Calculations on C6H4Ag2AsNO6 [P21, No. 4] with r2SCAN+rVV10 yield a theoretical band gap of 0.96 eV. With hybrid DFT (HSE06), we obtain for MnZr(BO3)2 [R-3] a theoretical band gap of 4.77 eV. Calculations on RbTlSb [C2/m, No. 12] with hybrid DFT (HSE06) yield a theoretical band gap of 0.00 eV. Calculations on Cs4La3BiS8 [R-3m, No. 166] with r2SCAN+rVV10 yield a theoretical band gap of 2.64 eV. With hybrid DFT (HSE06), we obtain for FeNi2CuN [P4/mmm] a theoretical band gap of 0.00 eV. With hybrid DFT (HSE06), we obtain for Rb3KAu2Sb2 [Pm, No. 6] a theoretical band gap of 1.58 eV. Calculations on Bi2TeSeI2 [Pm] with hybrid DFT (HSE06) yield a theoretical band gap of 1.80 eV. With hybrid DFT (HSE06), we obtain for CePuO5 [C2/c, No. 15] a theoretical band gap of 2.28 eV.